DFT results

A surface Zr atom (bonded to 6 O, and to Cl of the adsorbate; 1.6 Å below the adsorbate-free surface's top heavy atom) beside the adsorbed product of the step O-HfCl3* + H2O → O-HfCl2(OH)* + HCl (earlier: HfCl4 binds at O-H and loses Cl as HCl) on hydroxylated monoclinic ZrO2(-111), with 4.5 bridging OH per nm² (coverage 0.75 per nm²) was studied in r2SCAN+rVV10 (remark: the product may have lower forms), where its shortest bond length Zr-O equals 2.02 Å, its longest bond length Zr-O equals 2.31 Å and its bond length Zr-Cl (to the adsorbate) equals 2.86 Å.